Computed values

We ran ωB97M-V//ωB97X-D3(BJ) on the dissociation of gaseous Mo(SiH₃)F₅ into MoF₅ and SiH₃ (remark: not checked against measurements) and found that its dissociation energy at 0 K is 0.97 eV.

When Si2H6 adsorbed on dried amorphous SiO2, with strained, exposed Si and 1.4 free OH per nm² (coverage 0.69 per nm², reacted: split into Si2H5 (on O) and H (on Si), 1 Si-H bond opened) is calculated with RPBE-D3//r2SCAN+rVV10 (remark: the same calculation in r2SCAN+rVV10 missed its lab check; one small patch, and a learned potential made the glass; the surface is metastable, as it has a lower form; other products may be lower), the adsorption energy of the reacted state relative to the gas-phase molecule (negative if exothermic) is -2.44 eV.

When the gas-phase dissociative electron attachment e⁻ + TiCl2(NMe2)2 → TiCl(NMe2)2⁻ + Cl is calculated with r2SCAN-D4//ωB97X-D3(BJ) (remark: not checked against measurements; a ground state's spin is unsure), the thermodynamic energy threshold E_thr at 0 K is 4.27 eV.

We ran rev-vdW-DF2 on atomic Mo adsorbed on Mo(111) and found that its adsorbate net charge from Bader charge analysis is -0.17 e, its work-function difference between the surface with and without the adsorbate, one adsorbate per 1.2 nm² is -0.01 eV and its highest-frequency harmonic mode of the adsorbate is 205 1/cm.